Simulation summary

## TeMoO6, two-dimensional crystal, at the lattice parameters of WMoO6
LDA results
remark: doubtful
work function Φ: 8.26 eV